Calculated properties

* Ti2ON in No. 123, (001) facet, TiO-terminated, with TiN beneath and, on the other side, TiN-terminated, with TiO beneath: r²SCAN mean surface energy 1.29 J/m², mean tensile surface stress averaged over directions 5.5 N/m
* Ca2Pd2Ge in No. 43, (111) facet, terminated by a half layer of CaPd, with Ca beneath: r²SCAN mean surface energy 1.00 J/m², mean tensile surface stress averaged over directions 1.1 N/m
* Ti2Co in Fd-3m, (110) surface, ending in Ti3Co2 over Ti2Co and, on the other side, ending in Ti2Co over Ti: r²SCAN mean surface energy 2.26 J/m², mean tensile surface stress averaged over directions 1.9 N/m
* Mo8P5 in No. 6, (100) facet, terminated by a half layer of P, with P and Mo beneath and, on the other side, terminated by a half layer of P, with 2 Mo beneath: r²SCAN mean surface energy 2.04 J/m², mean tensile surface stress averaged over directions 2.6 N/m
* V7Ge in No. 200, (111) facet, terminated by 3 V, with Ge beneath and, on the other side, V-terminated, with 3 V beneath: r²SCAN mean surface energy 2.72 J/m², mean tensile surface stress averaged over directions 1.6 N/m
* Sr3Pt2O6 in No. 15, (001) facet, O-terminated, with SrPt beneath and, on the other side, Sr-terminated, with O beneath: r²SCAN mean surface energy 1.39 J/m², mean tensile surface stress averaged over directions 0.9 N/m
* Ca3AuAl3Si2 in P-62m, (10-11) surface, ending in Al over Ca and, on the other side, ending in Ca over Al: r²SCAN mean surface energy 1.20 J/m², mean tensile surface stress averaged over directions 0.8 N/m
* Ba3CaIr2O9 in No. 164, (10-10) facet, terminated by a half layer of BaCaO, with 2 O beneath: r²SCAN mean surface energy 1.28 J/m², mean tensile surface stress averaged over directions 0.8 N/m